DFT results

Calculations on a neutral silicon-on-tantalum antisite (Si_{Ta}) in orthorhombic HfTa2WSi2 [Fmm2] (36-atom cell, μi = μi(pure element)) with r²SCAN+SOC (remark: doubtful: it includes the strain energy of another functional's geometry) yield an E_f of 2.27 eV.